Calculated properties

PbO·2H2O (Cmc2_1, no. 36); r2SCAN+rVV10; density 4.73 g cm⁻³; signed distance to the hull of all other phases (positive above) 71 meV atom⁻¹; E_coh 3.67 eV/atom